Computed values

| crystal | space group | system | theory | result |
|---|---|---|---|---|
| Zr2Co3Ni | R-3m | +0.75% biaxial strain in the (10-10) plane | PET-OMAD-S (machine-learned potential) | total energy per atom referenced to zero strain 1.518 meV atom⁻¹; ⟨σ_∥⟩ (tension positive) 2.403 GPa |
| Sr3RuFe2O9 | #164 | +1% biaxial strain parallel to (11-20) | PET-OMat-S (machine-learned potential) | total energy per atom referenced to zero strain 1.907 meV atom⁻¹; ⟨σ_∥⟩ (tension positive) 2.425 GPa |
| MoReS4 | - | ultrathin sheet, ε_biax = +4.5% in plane | PET-MAD-S 1.6 (machine-learned potential) | total energy per atom referenced to zero strain 55.93 meV atom⁻¹; avg. in-plane σ_2D (tension > 0) 6.660 N/m |
| CuBi2S3F | #11 | under uniaxial strain of +1% in the [010] direction | PET-OMat-S+D3(BJ) (machine-learned potential) | total energy per atom referenced to zero strain 0.355 meV atom⁻¹; stress along the uniaxial loading direction (positive for tension) 0.576 GPa |